Simulation summary

Compound & Case & Functional & Remark & Core-level C 1s binding energy (from the vacuum level of the adsorbate-free surface, calibrated to one measured line) [eV] \\
\hline
aminated monoclinic HfO2(001), with 3.8 bridging NH2 and 3.8 bridging OH per nm² & C atom (bonded to 3 H and O) of intact adsorbed MeOH, coverage 0.95 per nm² & HSE06 ΔSCF on r²SCAN+rVV10 geometries & its lab check passed, but had no case like this; the surface is metastable, as it has a lower form & 291.87 \\